tetragonal CIN (space group P4/nmm, No. 129) / HSE06+D3 / calculated band gap E_g 5.6 eV